gaseous GaH3(SMe2), name: (dimethyl sulfide)trihydridogallium by binary-encounter-Bethe (BEB) theory on Hartree-Fock orbitals with an ωB97M-V threshold (remark: not checked against measurements) → Maxwellian electron-impact ionization rate coefficient at Te = 2 eV 3.7e-16 m³/s, Maxwellian electron-impact ionization rate coefficient at Te = 3 eV 3e-15 m³/s, Maxwellian electron-impact ionization rate coefficient at Te = 5 eV 1.9e-14 m³/s, Maxwellian electron-impact ionization rate coefficient at Te = 10 eV 9.5e-14 m³/s
amorphous In-Zn oxide (In:Zn = 1:2), Zn atom (bonded to 4 O; 3.66 Å from the defect) at an O vacancy holding one H (charge +1; as H on metal; the missing O was bonded to 1 In and 2 Zn; nearest metals Zn at 1.9 Å, In at 2.0 Å, Zn at 2.0 Å, In at 3.2 Å and Zn at 3.3 Å) by DFT (r2SCAN) (remark: not checked against measurements; a learned potential made the glass; without the cell's charged background, about 0.2 eV higher per unit of positive charge; with the core hole its sign may differ) → Zn 1s binding energy shift in the initial-state approximation, relative to the Zn mean in the pristine film 0.56 eV, defect-induced initial-state shift in the Zn 1s binding energy of the same atom 0.12 eV
beta-silicon nitride [No. 176], Pt at an interstitial site (Ptᵢ), ground-state structure at each charge state q by DD-r²SCAN (remark: not checked against measurements) → relaxation volume of the defect with charge 0 3.5 Å3, rate of change of formation energy with (001) in-plane biaxial tensile strain at charge 0 -71 meV/%, strain coefficient of the formation energy for uniaxial stress along [100], tension positive, charge state q = 0 -20 meV/%
adsorbate-free α-Al₂O₃(0001), ordered monolayer of the thiol C11H25NS (R-SH → RS* + H*, R = 11-aminoundecyl, H* on a surface anion), 2.56 molecules per square nanometre, with 1 in the computational cell by r²SCAN+rVV10 on rev-vdW-DF2 geometries (remark: this kind of calculation missed its lab check; such changes were mostly too negative) → surface-dipole contribution to the work function change on coating (vacuum-level step, no band bending) -0.13 eV